First-principles data

r2SCAN gives TbZnAsO (space group P4/nmm) an average volume per atom of 17.3 Å³ per atom.
r2SCAN gives Na2ZnSnO4 (space group Pc) an average volume per atom of 14.5 Å³ per atom.
r2SCANh predicts that Ag47S24I (space group P2/m) has a net magnetization of 0.00 Bohr magnetons per atom.
r2SCAN gives a neutral missing O atom (VO) in Ba2HfTiO6 (space group Fm-3m) (under oxygen-rich conditions) a defect formation enthalpy ΔHf of 6.28 eV.